Simulation summary

intermetallic K5Pb24 (space group I-43m, #217) | r2SCAN | Pb 6s partial density of states at the Fermi level per eV per Pb atom 0.029 | Pb 6p partial density of states at the Fermi level per eV per Pb atom 0.22
Hf4N3 (hafnium nitride) (space group R3m, #160) | r2SCAN | Hf 5d partial density of states at the Fermi level per eV per Hf atom 0.52 | N 2p partial density of states at the Fermi level per eV per N atom 0.10
intermetallic SrCa8Pd6 (space group R-3, #148) | r2SCAN | Sr 4d partial density of states at the Fermi level per eV per Sr atom 0.46 | Ca 3d partial density of states at the Fermi level per eV per Ca atom 0.33 | Pd 4d partial density of states at the Fermi level per eV per Pd atom 0.071
B19 TiPd (space group Pmma) | r2SCAN | Ti 3d partial density of states at the Fermi level per eV per Ti atom 1.34 | Pd 4d partial density of states at the Fermi level per eV per Pd atom 0.20